Computed values

crystal  space group  method  D_calc [g cm⁻³]  average nearest-neighbour interatomic distance [angstrom]  unit cell dimension a [angstrom]  b-axis length [angstrom]  unit-cell edge length c [angstrom]  ∠(a, c) of the conventional cell [°]
Mg6STe5  C2/m  HSE06  4.603  2.790  7.123  12.34  7.102  109.4